Computed values

Compound	Case	Functional	Remark	Core-level Hf 4f7/2 binding energy (from the vacuum level of the adsorbate-free surface, calibrated to one measured line) [eV]
clean monoclinic HfO$_2$($\bar{1}$11) slab	surface Hf atom (bonded to 6 O, and to O of the adsorbate; 1.1 Å below the adsorbate-free surface's top heavy atom; one of 3 alike) beside intact adsorbed W(CO)6, at a coverage of 0.76/nm²	PBEsol ΔSCF on r2SCAN+rVV10 geometries	its lab check passed, but had no case like this; its calibration, in a metal, may not carry over; less sure for a transition metal in a compound	21.40